{"formula": "interstitial hydrogen near the interface between amorphous HfO2 and monolayer WS2", "case": "0.4 Å into the monolayer WS2 from interface 1, bonded to 1 O at charge +1, bonded to 1 Hf at charge -1", "xc": "TASK", "remark": "one site in one model; one charge is only metastable; its depth differs with its charge; the same calculation in HSE06 missed its lab check", "+1/-1 transition energy above the valence-band top of single-layer WS2 [eV]": 2.18}